hexafluoroacetylacetone (enol) adsorbed on amorphous HfO2 with 6.7 F per nm², coverage 0.84 per nm², intact / r2SCAN+rVV10 (remark: one small patch, and a learned potential made the glass; the surface is metastable, as it has a lower form; a bond of the surface opens) / deformation energy of the surface 1.82 eV / deformation energy of the adsorbate 1.92 eV / interaction energy of the deformed adsorbate and surface -5.21 eV / nonlocal dispersion term of the adsorption energy -0.77 eV
acetylacetone (enol) adsorbed on GaN(0001), with three F for every four top Ga atoms, coverage 0.95 per nm², intact / r2SCAN+rVV10 (remark: the slab has an unscreened polarization field; a bond of the surface opens) / deformation energy of the surface 2.20 eV / deformation energy of the adsorbate 1.18 eV / interaction energy of the deformed adsorbate and surface -6.27 eV / nonlocal dispersion term of the adsorption energy -0.47 eV